First-principles data

* BaNbB4 (P6/mmm, no. 191), using the CaNbB4 cell parameters: DFT (PBEsol) calculated band gap 0.00 eV
* Ca2NbN3 (C2/c, no. 15), using the Sr2NbN3 cell parameters: hybrid DFT (HSE06) calculated band gap 3.18 eV